With RPBE//rev-vdW-DF2, we obtain for cyclo[CCHCHCHCHCH](ads) → cyclo[CCCHCHCHCH](ads) + H(ads) on the Si-terminated (111) surface of C54-TiSi2 a reaction barrier measured from the adsorbed reactant of 1.28 eV.

With scalar-relativistic ωB97M-V, we obtain for an isolated pair of neutral Ni and Ba atoms (lowest electronic state found, relative to the separate atoms) (remark: not checked against measurements) an interaction energy at a separation of 0.3 Å of 9388.8 eV, an interaction energy at a separation of 0.35 Å of 6305.0 eV, an interaction energy at a separation of 0.4 Å of 4424.3 eV, an interaction energy at a separation of 0.45 Å of 3117.1 eV, an interaction energy at a separation of 0.5 Å of 2223.4 eV and an interaction energy at a separation of 0.6 Å of 1215.0 eV.

Calculations on a surface C atom (bonded to 4 C; 0.7 Å below the surface's top heavy atom; one of 16 alike) of bare diamond(100), with symmetric dimers (2×1) with r2SCAN on r2SCAN+rVV10 geometries yield a C Bader charge (ground state) of 0.04 e, a net Bader charge of the core-ionized carbon atom, core-hole charge included of -0.99 e and an initial-state ΔBE(C 1s) range across like atoms (max − min) of 0.07 eV.

With r²SCAN, we obtain for Pd5In3 (Pbam) (r2SCAN structure, axes c < a < b) a G/A (ballistic) across (111) of 0.490 ×10¹⁵ S/m².

Calculations on gaseous PBr (name: phosphorus monobromide) with CCSD(T)//ωB97X-D3(BJ) (remark: not checked against measurements) yield an IP_vert of 9.06 eV, an adiabatic ionization energy of 8.97 eV, a vertical electron affinity (VEA) of 1.12 eV, an adiabatic electron affinity Eea of 1.27 eV and an anion VDE of 1.36 eV.

Calculations on benzenethiol adsorbed on amorphous SiO2 film surface with an areal OH density of 4.1/nm² (cell footprint 1.45 nm²) with r2SCAN+rVV10 (remark: one patch of a glass that a learned potential made; the slab has a lower form) yield a dipole moment change per cell upon adsorption (positive end outward = positive) of -0.05 e Å, a ΔE_ZPE of adsorption of 0.04 eV and a harmonic entropy change of adsorption, ΔS_ads(250 °C, 1 bar) of -178 J/(mol K).

With r²SCAN, we obtain for an O2_i molecule in a-In-Ga-Zn-O at an In:Ga:Zn atomic ratio of 1:3:6 (charge -1, as a superoxide ion, with O bonded to Zn at 2.08 Å, Ga at 2.32 Å, and O bonded to Ga at 2.21 Å) (remark: a learned potential made the glass) a d(O–O) of 1.321 Å, a wavenumber of the highest harmonic normal mode of the defect in a frozen host of 1190 cm^-1 and a ⟨q_Bader⟩ of those O atoms of -0.41 e.

With r²SCAN, we obtain for an In atom (with a share of the trapped electrons; neighbours O at 2.10, 2.23, 2.31, 2.43 and 2.45 Å; nearest metal In at 2.81 Å; 2.02 Å from the defect) at an O vacancy (charge 0; the missing O was bonded to 3 In and 1 Ga; nearest metals In at 2.0 Å, Ga at 2.0 Å, In at 2.2 Å, In at 2.5 Å and Zn at 3.5 Å) in amorphous InGaZnO4 of low density (4.75 g/cm³) (remark: not checked against measurements; a learned potential made the glass; with the core hole its sign may differ) an In 1s binding energy shift without final-state effects, relative to the In average in the defect-free film of 0.24 eV and an In 1s binding energy shift without final-state effects, relative to the same atom in the absence of the defect of 0.49 eV.

With r2SCAN+rVV10, we obtain for an inhibitor layer of (dimethylamino)trimethylsilane (bound by SiMe3(NMe2) + H* → SiC3H9* + C2H7N) on H-terminated Ge(100)-(2×1), one H per surface dimer atom (cell footprint 1.28 nm²) (remark: this method missed its lab check on layers' densities and losses; the full layer is unfavourable at 200 °C and 100 Pa; this layer may not form) a saturation coverage θ_sat (filled until no sites remain or further molecules gain over 0.5 eV less than the first) of 3.1 molecules per nm².

With rev-vdW-DF2, we obtain for the reaction of adsorbed NbI5 with adsorbed H to form adsorbed NbI4 and adsorbed HI on the Si-terminated (10-12) facet of NbSi2 (remark: this method missed its lab check; further bonds break past the saddle) a reaction barrier referenced to the separately adsorbed reactants of 1.39 eV.

With r2SCAN ΔSCF on r2SCAN+rVV10 geometries, we obtain for a C atom (in C6H16NSi; bonded to H, N and 2 C; one of 2 alike) of reacted SiH3(NiPr2) (split into C6H16NSi (on Co and Si) and H (on Co and Si)) on CoSi2(111) (bare, Si-Co-Si termination) (at a coverage of 0.91/nm²) (remark: not checked against measurements; other products may be lower) a core-level C 1s binding-energy shift (relative to C bonded to H, N and 2 C in gaseous SiH3(NiPr2), after adding the adsorbate-free surface's work function) of -0.72 eV, an initial-state part of the C 1s shift (relative to C bonded to H, N and 2 C in gaseous SiH3(NiPr2), after adding the adsorbate-free surface's work function) of 1.33 eV and a final-state (screening) part of the C 1s shift (relative to C bonded to H, N and 2 C in gaseous SiH3(NiPr2), after adding the adsorbate-free surface's work function) of -2.05 eV.

With PBEsol, we obtain for W2 cluster adsorbed on the bare TiN(111) surface with Ti termination (lowest-energy flat-lying configuration) (remark: includes a change of the slab's own moment; the program warned about an electronic state; the slab's magnetism may be an artefact) a smallest W-W separation within the cluster of 2.28 Å, a d_min to surface Ti of 2.48 Å, a qB(cluster) of -1.37 e, a net spin magnetisation of the cluster by Hirshfeld partitioning of 0.0 Bohr magnetons and a metal–support adhesion energy of the whole cluster, with the free cluster held in its adsorbed shape (positive if bound) of 9.55 eV.

With a collision-limit estimate on PBE0-D3(BJ), we obtain for the gas-phase reaction Ru(acac)2 → Ru(acac) + acac (acac: acetylacetonato) (remark: not checked against measurements; a ground state's spin is unsure) a log₁₀ of the upper-bound high-pressure-limit rate coefficient in s⁻¹ at 200 °C of -27.5, a log₁₀ of the upper-bound high-pressure-limit rate coefficient in s⁻¹ at 300 °C of -19.0 and a log₁₀ of the upper-bound high-pressure-limit rate coefficient in s⁻¹ at 400 °C of -13.1.

With HSE06, we obtain for a Si dangling bond (backed by three Si, a centre of the Pb family) near the interface of SiO2 layer on Si(111) (EF at VBM(Si), relative to H2 molecules, site 0.9 Å into Si from interface 2) (remark: one site in one model; not checked against measurements) an E_f from the H-passivated site, q = +1 of 1.09 eV, an E_f from the H-passivated site, q = 0 of 1.18 eV and an E_f from the H-passivated site, q = -1 of 2.13 eV.

With ωB97M-V//ωB97X-D3(BJ), we obtain for the gas-phase dissociation NbEtF4⁺ → NbEtF3⁺ + F (remark: not checked against measurements) an energy of dissociation at 0 K of 3.32 eV.

With HSE06-D3(BJ) on r2SCAN+rVV10 geometries, we obtain for one Cl2 molecule on free-standing monolayer h-BN with a ten-atom hole (two fused rings) whose 8 rim atoms each carry one H (the relaxed defect's two sides differ, and one is called the upper) (remark: r2SCAN+rVV10 missed its lab check on the few such cases measured; bonds of the sheet break open; the molecule pulls one of the sheet's atoms from its place; HCl comes free of the sheet; one such state, which may not be the lowest) an energy relative to the free gas (dissociated) of -2.59 eV.

Calculations on a Fe interstitial adjacent to a substitutional Ga dopant in Si-I (charge +1, spin 2, about Cs symmetry, nucleus: Si with 4 Si at 2.35 to 2.42 Å and 1 Fe at 2.46 Å, 2.46 Å from the atom with the most spin, mean of 2 alike) with PBEsol on HSE06 geometries (remark: the isotropic part lacks core polarization) yield an A_iso(²⁹Si) of 1.77 MHz and a ²⁹Si dipolar hyperfine coupling T (A∥ = a_iso + 2T) of 1.18 MHz.

With HSE06 on r2SCAN geometries, we obtain for an O atom (of a hydroxyl; neighbours In at 2.23 Å (which has 6 O), In at 2.28 Å (6 O), In at 2.29 Å (6 O); H at 0.986 Å; 0.99 Å from the defect) at interstitial H (charge +1; as a hydroxyl; nearest metals In at 2.9 Å, In at 2.9 Å, In at 2.9 Å, In at 3.1 Å and In at 3.1 Å) in amorphous In2O3 (a-In2O3) (remark: such values missed their lab check; a learned potential made the glass) a ¹⁷O QCC (C_Q) of -5.44 MHz and an EFG tensor asymmetry of 0.26.

Calculations on one impact of a neutral 25 eV Ar atom on monoclinic HfO2(-111) after fluorination to a coverage of 18.3 F/nm² (incident along the normal, aimed at a point 0.1 Å from the middle of the widest gap between the top atoms, on a line that passes 1.73 Å from F 1.0 Å above the top and 1.85 Å from F 0.3 Å above the top, slab at 0 K, at the moment of the greatest force on the projectile) with r²SCAN (remark: not checked against measurements; one trajectory, not a mean) yield a potential energy relative to the slab at rest and the projectile at infinity of 17.91 eV.

With r2SCAN+rVV10 on rescaled r2SCAN geometries, we obtain for interstitial Cl in OsAl (Pm-3m) (under 1 bar each of HCl and H2, if no compound forms) (remark: not checked against measurements) a log10 of the chlorine solubility (atoms per host atom) at 100 °C of -97.1, a log10 of the chlorine solubility (atoms per host atom) at 400 °C of -56.2 and a log10 of the chlorine solubility (atoms per host atom) at 800 °C of -37.1.

Calculations on F on O's site in amorphous In-Ga oxide (In:Ga = 1:2) (at an O site originally bonded to Ga at 1.86 Å, Ga at 1.87 Å, Ga at 2.06 Å) with HISS (remark: a learned potential made the glass; not checked against measurements; one site in one model) yield an O vacancy filling energy relative to ½F2 (q = 0 empty, q = +1 filled, EF at the CBM, negative if exothermic) of -4.53 eV and an O vacancy filling energy relative to ½F2 (q = +2 empty, q = +1 filled, EF at the CBM, negative if exothermic) of -4.84 eV.

Calculations on the gas-phase reaction SiBrCl3 → SiBrCl2 + Cl with a collision-limit estimate on ωB97M(2)//PBE0-D3(BJ) with Lindemann falloff (remark: not checked against measurements) yield a log10 of the upper limit to the rate constant in s⁻¹ at 300 °C in 100 Pa of N2 of -24.3.

With optB88-vdW//rev-vdW-DF2, we obtain for a single adsorbed I atom on Si-terminated IrSi(011), cell axes ordered b < a < c (remark: the same calculation in rev-vdW-DF2 missed its lab check on binding energies) a harmonic free energy of adsorption at 10 Pa and 200 °C of -1.57 eV, a harmonic free energy of adsorption at 10 Pa and 300 °C of -1.36 eV and a harmonic free energy of adsorption at 10 Pa and 400 °C of -1.16 eV.

With PBE0-D3(BJ)//ωB97X-D3(BJ), we obtain for the ionizing electron collision that splits a free CaS molecule to give S + Ca⁺ + 2e (remark: not checked against measurements) a thermodynamic threshold energy at 0 K of 9.56 eV.